Computed values

## GeSiO4(100) slab (P-42_1m), film 6.5 angstroms in thickness
GGA-PBEsol results
IP: 8.52 eV